First-principles data

compound; symmetry; case; experiment; theory; remark; electron affinity χ [eV]
Ga₆Se₅S; -; sheet; -; HSE06@PBE; doubtful; 3.39
Pb₄CdSTe₄(112̄0) surface; R3m, no. 160; 4.4 Å thick film; -; PBEsol; -; 3.68
LaOF; F-43m; (110) surface, 4.1 Å film; -; LDA; -; 1.52
chalcopyrite zinc silicon diarsenide(110) surface; -; 4.0 Å thick film; -; HSE03; -; 4.18
InGaN2; P3m1; (11-20) surface, 8.4 Å film; -; PBEsol; -; 4.70
CdO; Fm-3m; (001) surface, 9.4 Å film; -; r2SCAN+rVV10; -; 4.72
chalcopyrite copper indium selenide(110) surface; I4̄2d, no. 122; 6.1 Å thick film; CuInSe2 (I-42d): electron affinity 4.6 eV; PBE; -; 4.20
chalcopyrite InGaP2; I-42d; (110) surface, 8.0 Å film; -; HSE06@PBE; -; 3.74